DFT results

We ran mBEEF on Cd substituting for Mg (site 1 of 2) in Mg3HfAu4 in P4/mmm (1 in 12) (remark: doubtful: it includes the strain energy of another functional's geometry) and found that its substitutional energy is 1.06 eV. When Ta5Ru(010) in Cmmm, no. 65 (13.7-Å-thick slab) is calculated with vdW-DF2 (remark: doubtful: it includes the strain energy of another functional's geometry), the E_surf is 2.25 J/m². We ran rMGGAC on Au2Bi3(0001) in P6_3/mmc, no. 194 (20.0-Å-thick slab) and found that its computed bandgap energy is 0.00 eV. When LaY2In3 in P4/mmm is calculated with MS-B86bl, the density of states within about 0.4 eV of the Fermi energy is 0.571 states/eV per atom. We ran DFT-HSE06 on the (001) surface of Sc2Te3 in Fddd (12.2 Å film) and found that its CBM depth below vacuum is 4.05 eV. When Mg5La4Y in P4/mmm is calculated with DFT-PBEsol, the E_form is -0.09 eV per atom. When Sc2TiO5(010) in Cmcm, no. 63 (10.2-Å-thick slab) is calculated with DFT-HSE06, the E_vac − E_VBM is 7.86 eV. When Zn_Sn in Fe3Sn in P6_3/mmc, no. 194 (sublattice concentration 1/6) is calculated with DFT-r2SCAN, the density of states within about 0.4 eV of the Fermi energy is 0.516 states/eV per atom, the spin polarization ratio near the Fermi energy is -29.83 %, the total magnetic moment per cell is 45.19 μ_B and the largest single-site spin moment (m_max) is 2.619 μ_B. When V_Cu^0 (8-fold site) in YCu3Al2 in Cmmm, no. 65 (pure-element reservoirs, 36-atom supercell) is calculated with DFT-r2SCAN, the formation enthalpy is 1.60 eV. We ran DFT-PBEsol on TiMoN2(10-10) in P-3m1, no. 164 (4.9-Å-thick slab) and found that its E_surf is 2.14 J/m². When TlCuTiTe3(010) in P2_1/m, no. 11 (7.8-Å-thick slab) is calculated with DFT-HSE06, the computed bandgap energy is 1.33 eV. We ran vdW-DF-cx on Re_Ge in pyrite-type GeN2 (sublattice concentration 1/8) (remark: doubtful: the moment doesn't fit the electron count, so bands are partly filled on this k-mesh) and found that its total magnetic moment per cell is 2.592 μ_B and its largest single-site spin moment (m_max) is 1.742 μ_B.